Simulation summary

Formula	Symmetry	System	Functional	Remark	Result
rhombohedral MgSc4ZnO8 (magnesium scandium zinc oxide)	R3m, No. 160	Zn-site In (In_Zn), 1 out of 4	HSE06	doubtful: it includes the strain energy of another functional's geometry	substitution energy 2.0 eV
orthorhombic ordered AgCl0.5Br0.5(010) surface	Fmm2, No. 42	17.7 Å slab	HSE06	-	E_vac − E_VBM 7.0 eV
hexagonal Hf-Pt compound Hf5Pt3	P63/mcm, No. 193	neutral vacancy on the Hf sublattice (V_Hf) (5-fold site), 32 atoms/cell	r2SCAN	-	electronic density of states near the Fermi level (within about 0.4 eV) 0.818 states/eV per atom
trigonal La3AgAl3Ge2 (lanthanum silver aluminum germanide)	P31m, No. 157	neutral Ge antisite on the Al site (Ge_Al), supercell size: 27 atoms, reference: pure elements	r2SCAN	-	defect formation enthalpy ΔHf -0.1 eV
atokite (Pd3Sn)	-	Sn-site As (As_Sn), 1 out of 8	r2SCAN	-	a 3.993 angstrom; doped-site bond distance d_avg, averaged over the 12 nearest neighbours 2.804 angstrom; change in cell volume per atom -0.679 %
Sc2AsSe	P4/mmm	neutral As vacancy, 32-atom cell, from the pure elements	PBEsol	-	defect formation enthalpy ΔHf 3.3 eV
triclinic Pb2Se5Sn8Te5	P1, No. 1	neutral vacancy on the Te sublattice (V_Te) (site 3 of 5), 40 atoms/cell	HSE06	-	computed largest spacing between adjacent energy levels near the Fermi level 0.374 eV; computed energy separation between the highest filled and lowest empty states 0.374 eV
orthorhombic Nb-Mo-Pt compound Nb6Mo5Pt	Immm, No. 71	-	r2SCAN	-	a 4.550 angstrom; unit-cell parameter b 6.433 angstrom; lattice parameter c 13.65 angstrom; density ρ 10.24 g/cm3; mean nearest-neighbour (NN) spacing 2.769 angstrom; minimum distance between any two atoms 2.756 angstrom
hexagonal La-Ag-Al compound LaAg2Al3	P6/mmm, No. 191	neutral vacancy on the Ag sublattice (V_Ag), 36 atoms/cell	PBEsol	-	electronic density of states near the Fermi level (within about 0.4 eV) 0.338 states/eV per atom
hexagonal CHfSZr	P63mc, No. 186	-	HSEsol	-	electronic density of states near the Fermi level (within about 0.4 eV) 0.177 states/eV per atom
orthorhombic CaNi2O5 (calcium nickel oxide)	Pmmn, No. 59	(100) surface plane, 3.6 Å slab	PBEsol	-	largest local magnetic moment (spin contribution) 0.578 μ_B
orthorhombic AsBa2BiCd	Cmc21, No. 36	As-site Ge (Ge_As), 1 out of 6	r²SCAN+D3(BJ)	-	substitution energy 1.8 eV
PtIn4	P4/nbm	(101) surface, 6.4 Å film	r2SCAN	-	computed E_gap 0.0 eV
monoclinic Zr2AlSi2 (zirconium aluminum silicide)	C2/c, No. 15	(010) surface plane, 5.2 Å slab	r²SCAN+SOC	doubtful: it includes the strain energy of another functional's geometry	E_surf 1.8 J/m²
tetragonal Ti-Ru-Al compound Ti4Ru5Al	P4/mmm, No. 123	Ti-site Hf (Hf_Ti) (14-fold site), with 12.5% hafnium	PBEsol	-	electronic density of states near the Fermi level (within about 0.4 eV) 0.313 states/eV per atom
tetragonal Sc-Ru-Co compound Sc2RuCo(110) surface	P4/mmm, No. 123	4.4 Å slab	PBEsol+SOC	-	net spin moment 0.2 μ_B/atom
SrCuAs (strontium copper arsenide)	-	(11-20)-cut slab, thickness ≈ 8 Å, indices referred to the ordered cell, Sb substituted for the outermost As	HISS	-	computed minimum direct band gap 0.438 eV
Cs4CaF5	I4/m	neutral Cs vacancy, 30-atom cell	HSE06	-	electronic density of states near the Fermi level (within about 0.4 eV) 0.140 states/eV per atom
β-Si3N4	P63/m	neutral N vacancy (site 1 of 2), 28-atom cell	r2SCAN	-	mean radial displacement of the defect's first coordination shell (positive outward) -0.078 angstrom; maximum atomic displacement in the host lattice 0.080 angstrom
HfVPd3Te10	P1	neutral Te vacancy (site 9 of 10), 30-atom cell	mTASK	-	electronic density of states near the Fermi level (within about 0.4 eV) 0.422 states/eV per atom; near-EF spin polarization 8.64 %; total spin magnetic moment of the cell 2.806 μ_B; largest local magnetic moment (spin contribution) 2.233 μ_B
monoclinic As8Cd3Si4Zn	C2, No. 5	-	MS1	doubtful: it includes the strain energy of another functional's geometry	energy of mixing ΔE_mix (reference states: ZnSiAs2 and CdSiAs2, both in space group I-42d) 8.752 meV per atom
hexagonal Au-Ag compound AuAg5(10-10) surface	P-62m, No. 189	12.9 Å slab	PBEsol	-	electronic density of states near the Fermi level (within about 0.2 eV) 0.259 states/eV per atom
trigonal Ga2In2PSb3	P3m1, No. 156	neutral vacancy on the Ga sublattice (V_Ga) (next to 1 P and 3 Sb), supercell size: 32 atoms, reference: pure elements	PBEsol	doubtful	defect formation enthalpy ΔHf 2.2 eV
tetragonal LiSr2RuO6 (lithium strontium ruthenium oxide)	I4/m, No. 87	(100) surface plane, 8.2 Å slab	LDA	doubtful: the cells may differ in a second way, such as a distortion that only some of them made, so their differences needn't come from the stated change	electron work function 5.8 eV